Simulation summary

| Formula | Case | Method | Remark | Reaction energy (from the separated reactants to the adsorbed products) [eV] |
|---|---|---|---|---|
| a-HfO$_2$ with a surface OH coverage of 6.7 per nm² | reaction [C6H6N]* + Hf(NO3)4 → NO3* + [C6H6N]Hf(NO3)3 at a full inhibitor layer of aniline (bound by aniline + OH* → C6H6N* + H2O; 4.2 per nm²), less one molecule per cell,, 1.19 nm² surface unit cell | rev-vdW-DF2//r²SCAN+rVV10 | not checked against measurements; in the adsorbed product the ligand only bridges to the surface; one patch of a glass that a learned potential made | -0.30 |